Simulation summary

When Ir8Pd3Hg3CdGa9 [Pmm2] is calculated with DFT (r2SCAN), the magnetic moment is 0.00 μB per atom.